Computed values

- BiNO$_{5}$Sr (Cm): DFT-r2SCAN magnetic moment 0.00 Bohr magnetons per atom
- AgInPo$_{4}$Zn$_{2}$ (I$\bar{4}$2m): RPBE (remark: relaxed again to a volume 10% larger than its try's) RPBE ΔE$_{ads}$(*C) 5.09 eV
- rock-salt SbSc (Fm$\bar{3}$m): DFT-r2SCAN crystal elongation from the Wulff construction 1, flatness of the Wulff polyhedron 1, fractional area of the dominant set of symmetry-equivalent faces on the Wulff polyhedron 100 %, area-averaged γ of the equilibrium crystal shape (ECS) 0.594 J m⁻², formation energy of a 5 nm nanoparticle -0.980 eV atom⁻¹, degree of sphericity of the equilibrium crystal habit 0.81
- verbeekite (PdSe$_{2}$): r2SCANh formation energy from the elements -0.35 eV atom⁻¹
- In$_{2}$Pt$_{2}$Sc (P$\bar{3}$m1): DFT-PBEsol magnetic moment 0.00 Bohr magnetons per atom
- HfSe$_{6}$Zr$_{2}$(0001) surface (P$\bar{3}$m1): DFT-r2SCAN specific surface energy 0.04 J m⁻²
- Hf3Zr2Ni2 (C2/m): DFT-r2SCAN formation energy from the elements -0.27 eV atom⁻¹
- Cu$_{2}$HgTm$_{2}$ (P4/mbm): DFT-r2SCAN (remark: 4f levels left out) computed bandgap 0.00 eV